Computed values

Crystal, Space group, System, Method, Remark, Result, measured
W2SiP, P4mm, -, hybrid DFT (HSE06), -, θD from elastic constants 531.1 K, -
orthorhombic ordered Mg0.5Cd0.5B2, Pmmm, -, MACE-MPA-0 (machine-learned potential), -, volume 10.3 A^3/atom, -
tetragonal titanium monoboride, I4_1/amd, -, hybrid DFT (HSE06), doubtful: it includes the strain energy of another functional's geometry, formation energy from the elements -0.91 eV per atom, "TiB (orthorhombic, Pnma): formation enthalpy = -160.2 kJ/mol (298 K)"
monoclinic P1 Sr1 Zn1, C2/m, -, r2SCAN0, -, volume 23.7 A^3/atom, -
VTa3, P4/mmm, -, DFT (r2SCAN), -, D(E) averaged from about 0.2 eV below to about 0.2 eV above EF 1.498 states/eV per atom; average vF 4.460 10⁵ m/s; unscreened plasma energy averaged over polarisation directions 8.167 eV; Drude plasma frequency for light polarized in the basal plane 8.135 eV; free-carrier plasma energy in the c direction 8.230 eV; orientation-averaged ρλ product 4.265 10⁻¹⁶ Ω m², -
tetragonal ordered In0.8Al0.2As, I-4m2, -, DFT (r2SCAN), -, formation energy from the elements -0.43 eV per atom, -
monoclinic Bi1 O8 Sb3, C2, +2% biaxial strain in the (001) plane, DFT-LDA, -, computed electronic band gap 2.17 eV, -
tetragonal beryllium monoxide, I4/m, "+4.5% biaxial strain in the (001) plane, other dimensions held", hybrid DFT (HSE06), -, computed electronic band gap 7.65 eV, unstrained BeO (adamantine): band gap = 10.5 eV (300 K)
monoclinic Br3 Cl1 Se4 V4, Cm, -, HSE06+D3(BJ), -, electron effective mass 1.11 mₑ, -
ScNbO4, I41/a, -, MACE-MPA-0 (machine-learned potential), doubtful: the cell is unstable against strain in DFT, elastic stiffness constant C11 301.9 GPa; elastic stiffness constant C12 134.8 GPa; elastic stiffness constant C13 63.01 GPa; elastic stiffness constant C33 184.3 GPa; elastic stiffness constant C44 -4.45 GPa, -
tetragonal Cl2 Cr1 O2 Sr2, I4/mmm, -, DFT (PBEsol), not the ground state, magnetization M 0.57 μB per atom, -
rhombohedral Hf1 O3 Zn1, R-3, -, DFT (PBEsol), without LO-TO splitting, ω_max(Γ) 655 1/cm, -
tetragonal B1 In1 N2, P-4m2, +3% uniaxial strain along [001], DD-RSH-CAM, -, computed electronic band gap 1.59 eV, -
cubic Al1 Au1 Mn1 Ru1, F-43m, -, mBEEF, -, magnetization M 1.20 μB per atom, -
orthorhombic Hf1 N4 Ti1 Zr2, Pmm2, -, vdW-DF2, doubtful: it includes the strain energy of another functional's geometry, formation energy from the elements -1.83 eV per atom, -
tetragonal Rh2 Ta1 Zn1, P4/mmm, -, DFT (PBEsol), -, D(E) averaged from about 0.2 eV below to about 0.2 eV above EF 0.743 states/eV per atom; average vF 4.643 10⁵ m/s; isotropic shear modulus μ (Hill approximation) 63.60 GPa; aggregate Young's modulus Y (VRH) 173.8 GPa; elastic stiffness constant C11 273.6 GPa; elastic stiffness constant C12 174.0 GPa, -